{"formula": "Li4H", "sg": "No. 166", "xc": "r²SCAN", "mass density [g cm⁻³]": 0.63, "formation energy ΔEcp relative to the most competing phases [meV atom⁻¹]": 42, "cohesive energy of the solid [eV atom⁻¹]": 1.87, "total DOS at the Fermi energy [per eV per atom]": 0.26}